Compound	Space group	Case	Theory	Remark	Result	experiment
tetragonal LiKHI	P4mm, tetragonal	(100) plane strained biaxially by +1.5%	HSE06@PBE	-	calculated smallest direct gap 4.669 eV	-
cubic WS3	Pm-3m, cubic	-	rVV10	doubtful: it includes the strain energy of another functional's geometry	energy relative to the P4/nmm structure 84.38 meV/atom	-
trigonal Ag5Li3	P3m1, trigonal	-	WC	doubtful: it includes the strain energy of another functional's geometry	formation energy -0.06 eV per atom	-
WMoGe2Si2	P4/mmm	-	MACE-MPA-0 (machine-learned potential)	-	elastic constant C44 136.9 GPa; Poisson's ratio (Hill average) 0.197; longitudinal speed of sound in a polycrystal 6.660 km/s; transverse speed of sound in a polycrystal 4.091 km/s; elastic Debye temperature 550.8 K	-
monoclinic Ni3Fe2Mn	C2/m, monoclinic	(100) plane strained biaxially by -0.5%	DFT-PBEsol	-	net magnetic moment 1.49 μB per atom	-
tetragonal ZnMgO2	P4/mmm, tetragonal	-	HSE06@PBE	-	calculated band gap 3.26 eV	Mg0.5Zn0.5O (alloy): band gap 4.5 eV (film)
trigonal Al10MoW	P312, trigonal	+2% [11-20] uniaxial strain	DFT-PBEsol	-	volume 15.3 Å³ per atom	-
orthorhombic SnTiPb2O6	Pmm2, orthorhombic	uniaxially strained by +1% along [100], zero transverse strain	DFT (r2SCAN)	-	hole mass (harmonic mean over directions) 0.609 m_e; energy relative to the unstrained cell 1.027 meV/atom; uniaxial stress, positive in tension 2.443 GPa	-
monoclinic AgP2	P21/c, monoclinic	(001) plane strained biaxially by +1%	PET-MAD-S 1.6 (machine-learned potential)	-	energy relative to the unstrained cell 1.084 meV/atom; mean in-plane stress, positive in tension 0.900 GPa	-
tetragonal PbCuLiN2	P-4m2, tetragonal	at p = 8 GPa	DFT-PBEsol	-	change in volume -6.639 %	-
monoclinic NiFeO2	C2/m, monoclinic	uniaxially strained by +1% along [010], zero transverse strain	DFT-PBEsol	-	mean distance to the nearest neighbour 2.061 Å; shortest distance from O to its first shell of neighbours 2.051 Å; longest distance from O to its first shell of neighbours 2.123 Å	-
TaSbO5	Amm2	-0.8% uniaxial strain along [010]	DFT-PBEsol	-	hole mass (harmonic mean over directions) 1.971 m_e; energy relative to the unstrained cell 0.779 meV/atom; uniaxial stress, positive in tension -2.028 GPa	-